| Crystal | Space group | System | Functional | Remark | Result |
|---|---|---|---|---|---|
| gaseous MoO2(OMe)2 | - | name: dimethoxodioxomolybdenum | G0W0@ωB97X-D3(BJ)//ωB97X-D3(BJ) | not checked against measurements | vertical ionization energy from occupied level 1 (counted from the HOMO, degenerate levels as one) 11.1 eV; vertical ionization energy from occupied level 2 (counted from the HOMO, degenerate levels as one) 11.4 eV; vertical ionization energy from occupied level 3 (counted from the HOMO, degenerate levels as one) 11.7 eV; vertical ionization energy from occupied level 4 (counted from the HOMO, degenerate levels as one) 12.7 eV; vertical ionization energy from occupied level 5 (counted from the HOMO, degenerate levels as one) 13.4 eV; vertical ionization energy from occupied level 6 (counted from the HOMO, degenerate levels as one) 14.2 eV |
| HfF4(100) | - | ligand transfer F* + SiCl4 → Cl* + SiFCl3, which hands Cl to a top Hf atom (originally bonded to 6 F; already with 1 Cl in place of as many F), 1.52 nm² cell | transition-state theory on rev-vdW-DF2//r²SCAN+rVV10 | r2SCAN+rVV10 missed its lab check on barriers | common logarithm of the reaction frequency per free site in s⁻¹ at 150 °C, gas supplied at 1 Torr -6.8; common logarithm of the reaction frequency per free site in s⁻¹ at 250 °C, gas supplied at 1 Torr -5.5; common logarithm of the reaction frequency per free site in s⁻¹ at 350 °C, gas supplied at 1 Torr -4.5; log10 of the rate constant (s⁻¹) from the adsorbed state at 150 °C 0.9; log10 of the rate constant (s⁻¹) from the adsorbed state at 250 °C 2.9; log10 of the rate constant (s⁻¹) from the adsorbed state at 350 °C 4.3 |
| the reaction H2O2* → 2 OH* on Rh(111) precovered with 1.3 hfac per nm² | - | 1.57 nm² cell, hfac: hexafluoroacetylacetonate | optB88-vdW//rev-vdW-DF2 | the same calculation in rev-vdW-DF2 missed its lab check on clean surfaces' barriers; the saddle is mainly another motion than the bond's breaking; the clean surface's value is doubtful; the clean surface's cell may differ in width | transition-state energy relative to that on the clean surface, both referenced to the gas phase -0.44 eV |
| bare TiN(100) | - | Cl atom (bonded to Ga, and to Ti of the surface) of intact adsorbed GaCl3, coverage 0.86 per nm² | r²SCAN on r²SCAN+rVV10 geometries | partly dissociated, with a bond stretched by over 18%; at best metastable, as a reacted form is lower | net Bader charge of the chlorine atom in the ground state -0.66 e; net Bader charge of the core-ionized chlorine atom, core-hole charge included -0.02 e; ΔN$_{Bader}$ of the adsorbate (core-hole state minus ground state, overestimates charge transfer) 0.47 |
| bixbyite diindium trioxide | - | $\mathrm{Os_{In}}$ defect, charge +3, spin 1, on the In site with 6 O at a mean 2.19 Å, about C2 symmetry, nucleus: In with 6 O at 2.10 to 2.34 Å, 3.41 Å from the atom with the most spin, mean of 2 alike | PBEsol on HSE06 geometries | - | quadrupolar coupling constant C$_Q$ of ¹¹⁵In 177 MHz; integrated spin magnetization in the atom's Voronoi volume 0.014 electrons |
| m-zirconium(IV) oxide | - | $\mathrm{Ru_{Zr}}$ defect, charge -1, spin 1/2, about C1 symmetry, nucleus: Zr with 7 O at 2.05 to 2.27 Å, 3.17 Å from the atom with the most spin | HSE | hardly checked against measurements for such a metal; the isotropic part is numerically unsure by about 3 MHz; the isotropic part lacks core polarization | isotropic ⁹¹Zr HFCC -12.0 MHz |
| W occupying Si sites at the (131) twin plane in C54 TiSi$_2$ | - | solute loading 2.74 atoms nm⁻², a the shortest axis, c the longest | r²SCAN + Landauer transport | this method missed its lab check on pure metals' clean boundaries; may not be converged | ΔRA relative to the clean boundary 0.35 fΩ m²; resistance-area product 2.29 fΩ m²; mean reflection coefficient for electrons 58.8 %; specific Landauer conductance (per unit area) 0.2568 ×10¹⁵ S/m² |
| amorphous In-Ga-Zn oxide (In:Ga:Zn = 2:1:1) | - | O atom (bonded to 3 In and 1 Ga; 2.56 Å from the defect) at interstitial H (charge +1; as a hydroxyl; nearest metals In at 2.5 Å, In at 2.5 Å, Ga at 2.5 Å, Ga at 2.5 Å and In at 2.9 Å) | r²SCAN | not checked against measurements; a learned potential made the glass; without the cell's charged background, about 0.2 eV higher per unit of positive charge; with the core hole its sign may differ | initial-state contribution to the O 1s binding energy shift from the average over O atoms in the defect-free film 0.19 eV; initial-state chemical shift of the O 1s XPS binding energy from the same atom's defect-free value 0.06 eV |
| amorphous In-Ga-Zn-O (In:Ga:Zn = 2:3:1) | - | Ga atom (with a share of the trapped electrons; neighbours O at 1.87, 1.89 and 1.93 Å; nearest metal In at 2.69 Å; 1.6 Å from the defect) at an O vacancy (charge 0; the missing O was bonded to 1 In and 2 Ga; nearest metals Ga at 1.6 Å, In at 1.7 Å, Ga at 2.8 Å, Ga at 3.2 Å and Ga at 3.6 Å) | r²SCAN | such values missed their lab check; a learned potential made the glass; includes a lasting rearrangement of the glass | C_Q(⁷¹Ga) -13.1 MHz; quadrupolar asymmetry parameter η$_Q$ 0.41 |
| bare anatase TiO2(101) | - | ordered monolayer of the carboxylic acid C12H24O3 (R-COOH → RCOO* + H*, R = 11-hydroxyundecyl, H* on a surface anion) | rev-vdW-DF2 | this kind of calculation missed its lab check | optimal packing density among 2.58, 3.45 and 5.17 (lowest energy per molecule) 5.17 molecules/nm² |
| Al$_2$O$_3$-covered Si(001) | - | O atom (bonded to 1 Si at 1.58 Å and 1 Al at 1.77 Å with an angle of 148°; 3.0 Å from the defect's centre; 0.2 Å into the amorphous Al2O3 from the interface) at a Si dangling bond (backed by two Si and one O) with P in place of the Si (charge -2; 0.5 Å into the Si from the interface) in a stack | r²SCAN ΔSCF on HSE06 geometries | atoms' shifts narrowly missed their lab check; one small model of the interface; includes a wider rearrangement of the stack; the defect has rebonded away from its first site | O 1s CLS vs. mean BE inside defect-free a-Al$_2$O$_3$ -2.43 eV |
| wurtzite GaN | P63mc | As on N's site next to interstitial Ga, in its lowest form at each charge | r²SCAN | not checked against measurements | relaxation volume at charge +3, Fermi level at the top of the valence band 32.4 Å³; relaxation volume ΔV$_{rel}$ of the +3 charge state, Fermi energy at the conduction band edge 49.5 Å³; sensitivity of the defect formation energy to biaxial tensile strain in the (001) plane, charge state +3, electron chemical potential at the VBM -676 meV/%; lowest slope of formation energy vs. tensile strain among defect orientations, uniaxial stress along [100], charge +3, Fermi level at the valence band maximum -241 meV/%; upper limit over orientations of the formation energy vs. tensile strain slope, uniaxial stress along [100], charge +3, Fermi energy at the valence band edge -221 meV/% |
| amorphous ternary oxide containing indium and gallium in a mole ratio of 2 to 1 | - | In atom (bonded to 7 O at 2.07 to 2.47 Å), quenched sample no. 8, free of defects | r²SCAN | such values missed their lab check, which had only other elements; a learned potential made the glass; the sign means little, as η is near 1 | ¹¹⁵In nuclear quadrupole coupling constant (C_Q) -248 MHz; quadrupolar asymmetry parameter η$_Q$ 0.91 |
| IGZO | R3m | $\mathrm{Ca_{In}}$ defect | HSE | the host's gap may be too narrow; not checked against measurements | (1+/1-) charge transition level above the VBM 0.50 eV; (1+/1-) charge transition level below the CBM 2.56 eV |
| amorphous In-Zn oxide (In:Zn = 1:1) | - | O atom (of a hydroxyl; neighbours In at 2.13 Å (which has 6 O), In at 2.24 Å (6 O); H at 0.975 Å; 0.98 Å from the defect) at interstitial H (charge +1; as a hydroxyl; nearest metals In at 2.6 Å, In at 2.6 Å, In at 2.8 Å, Zn at 2.9 Å and Zn at 3.1 Å) | r²SCAN | such values missed their lab check; a learned potential made the glass | ¹⁷O quadrupole coupling constant (C_Q) -5.81 MHz; quadrupolar asymmetry parameter η$_Q$ 0.65 |
| bismuth-doped Si$_3$Ge (P-4m2) containing 3.8×10²⁰ cm⁻³ of substitutional Bi_Si (1.04% of that sublattice) | - | ordered alloy host, neutral dopants in a periodic supercell, site with 2 Si and 2 Ge neighbors, lattice fixed at undoped r2SCAN values, C$_{2v}$ site, without spin-orbit coupling | HSE06 on r²SCAN geometries | not checked against measurements; another form is close in energy, and other methods may prefer it; the sampled k-points may miss some valleys | Fermi level position with respect to the conduction band edge (E$_F$ − E$_c$) 0.285 eV |